## α-Zr in P63/mmc, neutral H interstitial, 36-atom cell, from the pure elements
TPSS results
remark: doubtful: it includes the strain energy of another functional's geometry
defect formation enthalpy ΔHf: -0.51 eV

## Hf2SSe2Te in P3m1, neutral Vac_Se center (site 1 of 2), 24-atom cell, from the pure elements
PBE+D3(BJ) results
defect formation enthalpy ΔHf: 3.99 eV